ordered Hg0.5Mg0.5Te (space group R3m) | LDA | computed band-gap energy 0.26 eV
B2AlGaO6 (space group R-3), under an applied pressure of 15 GPa | PET-OMat-S (machine-learned potential) | cell volume per atom 8.0 Å³ per atom
ordered SnS0.5Se0.5 (space group P4/mmm) | PBE | cell volume per atom 26.4 Å³ per atom
SnSi3O8 (space group C2), at 9 GPa | PBEsol | CBM effective mass 0.52 m₀
MnPTe3 (space group C2/m) | LDA | electronic density of states near the Fermi level (within about 0.2 eV) 0.513 states/eV per atom | largest local magnetic moment (spin contribution) 3.030 μ_B
V7WN8 (space group P-3m1) | PET-OMat-S (machine-learned potential) (remark: without LO-TO splitting) | top zone-centre optical mode 683 cm-1
NiCo2Ir (space group P3m1) | PBE | electronic density of states near the Fermi level (within about 0.2 eV) 1.280 states/eV per atom | average v_F 2.561 10⁵ m/s | degree of spin polarisation around E_F -19.31 % | largest local magnetic moment (spin contribution) 1.722 μ_B
WMo3N4 (space group P-6m2) | r2SCAN | electronic density of states near the Fermi level (within about 0.4 eV) 0.377 states/eV per atom